Simulation summary

Q: What does r2SCAN give for a (111)-oriented ordered Mg0.25Cd0.5Zn0.25Sb surface (space group No. 7)?
A: The surface energy γ is 0.5 J/m².

Task: estimate the AMSET without the carriers' screening of phonons (r2SCAN's bands fitted to HSE06's, with spin-orbit coupling) result for Cu2SrSiTe4 (space group No. 121) (temperature: 600, bands: hse06, carriers: electrons, doping: 19).
Answer: Seebeck coefficient calculated with AMSET at 600 K and an electron concentration of 10¹⁹ cm⁻³ -274 μV/K, maximum n-type power factor at 600 K (AMSET) 6.4 μW/(cm K²), AMSET-calculated best-axis power factor (PF) at 600 K, maximized over electron concentration 7.0 μW/(cm K²), AMSET peak σS² along the most favourable axis divided by σS² along the least favourable axis at equal n-type doping and 600 K 1.1 and peak n-type ZT at 600 K with an assumed lattice thermal conductivity 0.30

Task: estimate the AMSET without the carriers' screening of phonons (r2SCAN's bands fitted to HSE06's, with spin-orbit coupling) result for rhombohedral germanium monoselenide (space group No. 160) (temperature: 300, bands: hse06, carriers: holes, doping: 19).
Answer: POP share of the total hole scattering rate at 300 K (pure crystal) 55 %, intrinsic hole–polar-phonon scattering rate at 300 K 27.2 per ps, AMSET-predicted p-type electrical conductivity at a carrier density of 10¹⁹ cm⁻³ and T = 300 K 209 S/cm and Seebeck coefficient calculated with AMSET at 300 K and a hole concentration of 10¹⁹ cm⁻³ 304 μV/K

Task: estimate the r2SCAN result for the (21-30) surface of Mg2Zn3Ga (space group P63/mmc).
Answer: surface energy γ 0.9 J/m²

Q: What does a learned potential, harmonic, on a structure that the potential relaxed and DFT didn't give for ZnO3H4 (space group No. 146)?
A: The MLIP-predicted lowest ω_opt(Γ) (< 0 if imaginary) is 70 cm-1, the highest zone-centre mode wavenumber from an ML force field neglecting LO/TO splitting is 3744 cm-1, the MLIP-predicted frequency of the softest cell-doubling mode (negative for an unstable mode) is 33 cm-1, the imaginary soft-mode frequency from an ML potential (most negative value, 0 if none) is 0 cm-1, the maximum phonon frequency (machine-learning potential) is 3744 cm-1 and the first moment of the normalised phonon DOS from a machine-learned potential is 1033 cm-1.

Task: estimate the r2SCAN+rVV10 result for SnBi3Ba3KO12 (space group No. 166).
Answer: elastic shear modulus 75 GPa and E 189 GPa

Q: What does HSE06 give for SiPF7 (space group No. 1)?
A: The computed lowest direct bandgap is 7.77 eV.

Q: What does Boltzmann equation in PET-MAD, on a structure that the potential relaxed and DFT didn't give for cadmium sulphide (space group No. 216) (temperature: 300, grain: 50)?
A: The mean LTC at 300 K (phonon Boltzmann equation, machine-learned force field) is 14.20 W/(m K), the κL along the highest-κL direction (BTE, MLIP, 300 K) is 14.20 W/(m K), the lowest directional lattice thermal conductivity at 300 K from the Boltzmann transport equation with a machine-learning interatomic potential is 14.20 W/(m K), the MLIP-based Boltzmann-transport lattice thermal conductivity anisotropy (highest/lowest direction) at 300 K is 1.00, the isotropic average of κl at 300 K in the absence of isotopic disorder (MLFF-based Boltzmann transport calculation) is 14.92 W/(m K) and the mean frequency-normalised phonon linewidth at 300 K from MLIP-based Boltzmann transport is 1.02 %.
When CdS (P63mc) is measured, the thermal conductivity is 0.16 W/(cm K), or 16 W/(m K) (283 K).

Q: What does r2SCAN+rVV10 give for SnRhZrLi (space group No. 216)?
A: The elastic shear modulus is 74 GPa and the E is 189 GPa.

Q: What does r2SCANh give for CdGaAlSiAs4 (space group I-4) (remark: without LO-TO splitting)?
A: The ω_max(Γ) is 392 cm-1.

Task: estimate the r2SCAN+rVV10, for the best-conducting or the mean polarisation result for TaHg4Bi2F12 (space group No. 1) (wavelength: 633, thickness: 10).
Answer: lowest plasmon energy (best-conducting or mean polarization) 3.40 eV

Task: estimate the r2SCAN result for YGe4 (space group No. 65).
Answer: magnetization M 0.0 Bohr magnetons per atom

Task: estimate the r2SCAN+U result for RhFeO3 (space group No. 12).
Answer: density 6.10 g/cm³ and energy relative to the most stable decomposition products 40 meV per atom

Task: estimate the optB86b-vdW result for W2SiS6 (space group No. 39).
Answer: magnetization M 0.0 Bohr magnetons per atom

Task: estimate the r2SCAN+rVV10 result for CaLi2SiTe4 (space group No. 121).
Answer: volume per atom 28 Å³/atom

Task: estimate the r2SCAN+rVV10 result for a (110)-oriented PbSr3Te4 surface (space group No. 221).
Answer: surface energy γ 0.6 J/m²

Task: estimate the PBEsol result for Sc3O4 (space group No. 227).
Answer: density 3.87 g/cm³, energy relative to the most stable decomposition products 88 meV per atom and DOS at the Fermi level 0.60 per eV per atom

Task: estimate the r2SCAN, from the optical spectrum result for BaLa4O6 (space group C2/m).
Answer: ωp,intra 2.33 eV

Task: estimate the strained cells' stresses (r2SCAN) result for Bi2SnMg4Ba (space group No. 166) (temperature: 900, bands: hse06, carriers: electrons, doping: 19).
Answer: AMSET input longitudinal modulus 76 GPa

Task: estimate the AMSET without the carriers' screening of phonons (r2SCAN's bands fitted to HSE06's, with spin-orbit coupling) result for Hg2MgS3 (space group No. 44).
Answer: μn at 900 K from AMSET 37 cm² V⁻¹ s⁻¹, maximum n-type power factor at 900 K (AMSET) 3.2 μW/(cm K²), Seebeck coefficient calculated with AMSET at 900 K and an electron concentration of 10¹⁹ cm⁻³ -222 μV/K, peak n-type ZT at 900 K with an assumed lattice thermal conductivity 0.24, μe (AMSET, 900 K, second-best axis) 36 cm² V⁻¹ s⁻¹ and Fröhlich scattering rate for electrons in the pristine material at 900 K 231.9 per ps

Q: What does r2SCAN give for Sn3LaSiP3S12 (space group No. 1)?
A: The magnetization M is 0.0 Bohr magnetons per atom.

Q: What does r2SCAN+rVV10 give for a (01-18)-oriented ordered Cs0.5Na0.5GdS2 surface (space group No. 166)?
A: The ionization potential (IP) is 4.9 eV.

Q: What does r2SCAN+rVV10 give for Mg3TeSe2 (space group No. 9)?
A: The elastic shear modulus is 16 GPa and the E is 42 GPa.

Q: What does r2SCAN+rVV10 give for a (211)-oriented ScTe4 surface (space group No. 124)?
A: The surface energy γ is 0.4 J/m².